Simulation summary

Compound & Space group & Case & Functional & Remark & Result \\
\hline
CsReO4 & Pnma & (011) surface, ending in half a plane of O over Re, half a plane of O and O, from the bulk band edges & r2SCAN meta-GGA & - & electron affinity 3.96 eV \\
double perovskite ScCa$_2$SbO$_6$ & - & Fe on the Sc site & r²SCAN with HSE06 band edges & further charges may be stable & transition level above valence band (+2/+1) 1.23 eV; transition level below conduction band (+2/+1) 4.56 eV; transition level above valence band (+1/0) 1.29 eV; transition level below conduction band (+1/0) 4.49 eV; transition level above valence band (0/-1) 3.85 eV; transition level below conduction band (0/-1) 1.93 eV \\
GaAl2N3 & Cm & (111) surface, ending in Ga2AlN3 over Al3N3, from the bulk band edges & HSE06 hybrid DFT & - & electron affinity 1.86 eV \\
C12H8Hg2I4N6 & P-1 & (111) surface, ending in I (out of C2N2I) over I, Hg, 2 H, H, C2N2 (out of C2N2I) and CN & r²SCAN+rVV10 & - & surface energy 0.20 J/m2 \\
bixbyite In2O3 & Ia-3 & Ga on In's site & HSE06 hybrid DFT & - & transition level above valence band (+1/0) 0.24 eV; transition level below conduction band (+1/0) 2.36 eV \\
CuAlSeS & I212121 & self-trapped electron & r2SCAN meta-GGA & no self-trapped carrier was found & trapping energy 0.00 eV \\
ScI$_3$ & R$\bar{3}$ & vanadium on the Sc site, growth conditions most conducive to defect formation & r²SCAN+rVV10 with HSE06 band edges & - & formation energy with Fermi level in mid gap 0.88 eV \\
alpha-NdB$_3$O$_6$ & - & O self-interstitial & r²SCAN with HSE06 band edges & further charges may be stable & zero phonon line (electron capture at charge -1) 5.18 eV; relaxation energy (electron capture at charge -1) 1.68 eV; mean phonon energy (electron capture at charge -1) 92 meV; lower bound on the Huang Rhys factor (electron capture at charge -1) 18.4; classical barrier to nonradiative capture (electron capture at charge -1) 1.82 eV; emission peak if radiative (electron capture at charge -1) 3.50 eV \\